reactant complex of the gas-phase protolysis Pt(CH3O)(CH3)(cod) + CH3OH → Pt(CH3O)2(cod) + CH4, singlet; cod: 1,5-cyclooctadiene by ωB97X-D3(BJ) → relative entropy at 298 K and 1 bar (vs. separated reactants) -154.8 J/(mol K), Σq_Hirshfeld (atoms of reactant 1) 0.11 e